Computed values

Compound; Space group; Method; Net magnetic moment [μB/atom]
monoclinic CdGe3O7; C2; HSE; 0.00
rhombohedral Rb3CaIO6; R-3c; r²SCAN; 0.00
orthorhombic W3Au2Si6; Immm; r²SCAN; 0.00
rhombohedral lithium chromate; R-3; r2SCAN+U; 0.00
MnSc4Cr5ReO28; P1; r2SCAN+rVV10; 0.00
monoclinic ordered Ge0.2Si0.8C; P21; r2SCAN+rVV10; 0.00
tetragonal Ba2CaSc4In3O2; I4/mmm; r²SCAN; 0.00
orthorhombic MgNi2Ge; Pnma; r²SCAN; 0.00